Simulation summary

Calculations on Al$_2$GaInSb$_4$ (Cm) with DFT (PBEsol) yield a calculated smallest direct gap of 0.377 eV.